With RS-DDH, we obtain for a Hg-on-Tl substitution (Hg_Tl) in TlCsTe (P3m1, No. 156) (on 1 of 9 sublattice sites) a computed E_LUMO − E_HOMO of 0.801 eV, a net spin magnetic moment per cell of 1 μB and a largest local magnetic moment (spin contribution) of 0.161 μB.

Calculations on a (100) slab of ordered CdS0.2Se0.8 (I-4, No. 82) (4.8 Å thick film) with HSE06 hybrid DFT yield a computed VBM–CBM gap of 2.57 eV.

With r2SCAN meta-GGA, we obtain for a Mo-on-Mn substitution (Mo_Mn) (next to 3 Mn, 12 Ni and 1 Sc) in Ni8Mn3Sc (P3m1, No. 156) (on 1 of 9 sublattice sites) (remark: doubtful) an energy of substitution of 1.19 eV.

With DFT (PBEsol), we obtain for a (010) slab of Zn5Au (P21/m, No. 11) (8.0 Å thick film) a computed VBM–CBM gap of 0.00 eV.